* Ni2AuBi(110) surface (Fm-3m, cubic), 4.4 Å film: GGA-PBEsol density of states within about 0.2 eV of the Fermi level 1.190 states/eV per atom
* CrB-type NbB(001) surface, 6.3 Å film: GGA-PBE density of states within about 0.2 eV of the Fermi level 0.347 states/eV per atom
* In2GaAlO6(11-20) surface (R-3, rhombohedral), 5.3 Å film: HSE06@PBE ionization energy 7.63 eV
* Ag3Pb3AuSb (Pmm2, orthorhombic), substitutional Zn impurity at the Sb site, 1 in 4: GGA-PBEsol lattice constant a 4.376 Å, lattice constant b 9.284 Å, lattice constant c 4.469 Å, mean distance from the doped site to its 12 nearest neighbours 3.312 Å, change in volume per atom -3.873 %
* SnWO5 (Pmc21): DFT-LDA (remark: doubtful: it includes the strain energy of another functional's geometry) formation energy -1.97 eV per atom
* CoPtNi (P4/nmm, tetragonal): GGA-PBE (remark: doubtful: it includes the strain energy of another functional's geometry) formation energy -0.02 eV per atom
* NaBeAs(11-20) surface (P6_3/mmc, hexagonal), 9.6 Å film: GGA-PBEsol surface energy 0.94 J/m²
* Sr4BiSb (I4mm, tetragonal): GGA-PBEsol lattice constant a 4.993 Å, lattice constant c 17.79 Å, density 5.102 g/cm³, mean distance to the nearest neighbour 3.367 Å, shortest distance between two atoms 3.324 Å
* SnGeSe4 (P2/m, monoclinic), nanosheet, 1 layer: PBE+D3(BJ) calculated band gap 0.23 eV
* ScInN2(110) surface (P4/mmm, tetragonal), 4.6 Å film: GGA-PBEsol surface energy 1.03 J/m²
* Sn4Ge7Si (P3m1, trigonal), neutral Sn vacancy (site 2 of 4), 36-atom cell, from the pure elements: rev-vdW-DF2 (remark: doubtful: it includes the strain energy of another functional's geometry) formation energy 1.05 eV
* RbLaO2(11-20) surface (R-3m, rhombohedral), 3.8 Å film: PBE+D3 calculated smallest direct gap 2.166 eV
* body-centered cubic K(001) surface, 10.4 Å film: PET-MAD-S 1.6 (machine-learned potential) surface energy 0.13 J/m²; vs experiment: K (bcc, Im-3m): mean surface energy = 0.149 J/m²
* 12R-PbI2: PBE+D3 calculated band gap 2.19 eV; vs experiment: PbI2 (hexagonal, P-3m1): band gap = 2.32 eV (298 K)
* TiMoGe2Si2(100) surface (C2, monoclinic), 6.3 Å film: GGA-PBEsol density of states within about 0.2 eV of the Fermi level 0.671 states/eV per atom
* GeSi5 (P3m1, trigonal), neutral interstitial H, 24-atom cell: PBE+D2 (remark: doubtful: the moment doesn't fit the electron count, so bands are partly filled on this k-mesh) net spin moment of the cell 0.599 μB, largest spin moment on one atom 0.013 μB
* MgZnO2(010) surface (C2/m, monoclinic), 7.5 Å film: GGA-PBEsol surface energy 1.95 J/m²
* VSe2, sheet: r²SCAN density of states within about 0.4 eV of the Fermi level 0.472 states/eV per atom
* AuCo2NiSn4 (P2/m, monoclinic): GGA-PBEsol formation energy -0.18 eV per atom
* HfZrGe2O8 (I-4, tetragonal), neutral Hf antisite on the Ge site (site 1 of 2), 24-atom cell: HSE06@PBE calculated widest gap near the Fermi level 6.037 eV, calculated gap between filled and empty levels 6.037 eV
* Cd2SeTe (P3m1, trigonal): GGA-PBE calculated band gap 0.24 eV
* WMo3N4 (P-3m1): GGA-PBE lattice constant a 2.857 Å, lattice constant c 11.46 Å
* In4AlP3Sb2(010) surface (R3m, rhombohedral), 4.3 Å film: GGA-PBE (remark: doubtful: it includes the strain energy of another functional's geometry) surface energy 0.40 J/m²
* CoMn (Pm-3m), (110) surface, 7.9 Å film: GGA-PBEsol calculated band gap 0.00 eV
* WTiO4(100) surface (I-4m2, tetragonal), 5.8 Å film: DFT-LDA mean distance to the nearest neighbour 1.863 Å, distance between the film's outermost nuclei 5.720 Å, shortest distance between two atoms 1.765 Å
* BaTiO3 (Pm-3m, cubic): r²SCAN formation energy -3.44 eV per atom; vs experiment: BaTiO3 (α): formation enthalpy = -1651.8 kJ/mol, or -3.424 eV/atom (298 K)
* FeN, (110) film, about 9 Å thick: GGA-PBE density of states within about 0.2 eV of the Fermi level 0.673 states/eV per atom
* NiFe(100) surface (C2/m, monoclinic), 4.1 Å film: GGA-PBE mean distance to the nearest neighbour 2.424 Å, distance between the film's outermost nuclei 2.025 Å, shortest distance between two atoms 2.417 Å
* Ca2F3Cl(11-20) surface (R3m, rhombohedral), 7.8 Å film: WC (remark: doubtful: it includes the strain energy of another functional's geometry) surface energy 0.59 J/m²
* LaBi2FeO6 (R3, rhombohedral), substitutional Cd impurity at the Bi site (6-fold site), 1 in 6: B3LYP (remark: doubtful: the run may have ended in a false, metastable or unconverged electronic or spin state) calculated widest gap near the Fermi level 2.929 eV, calculated gap between filled and empty levels 2.929 eV, net spin moment of the cell 8 μB, largest spin moment on one atom 3.933 μB
* Ag5CuSn2 (Pm, monoclinic), substitutional Pb impurity at the Sn site (site 1 of 2), 25% Pb: DFT-LDA density of states within about 0.4 eV of the Fermi level 0.267 states/eV per atom
* Ga3P2As (Cm, monoclinic), neutral interstitial Li, 36-atom cell, from the pure elements: PBE+D3(BJ) (remark: doubtful: it includes the strain energy of another functional's geometry) formation energy 0.38 eV